With r2SCAN, we obtain for the ZnInF6 (11-20) surface (R-3, No. 148) (7.9-Å-thick slab) a DOS within ~0.2 eV of E_F of 0.723 states/eV per atom.
Calculations on MgFe6P4 (P-6m2, No. 187) with vdW-DF-C09 yield a DOS within ~0.4 eV of E_F of 1.036 states/eV per atom.
With OFR2, we obtain for neutral V_{Co} (next to 6 Co and 6 Ru) in Ru3Co5 (Cmm2, No. 35) (32-atom host supercell, Ru-rich regime) (remark: doubtful: it includes the strain energy of another functional's geometry) a formation enthalpy of 2.17 eV.
With PBEsol+DMFT, we obtain for the CaNi2O5 (100) surface (Pmmn, No. 59) (5.4-Å-thick slab) a calculated energy gap of 0.32 eV.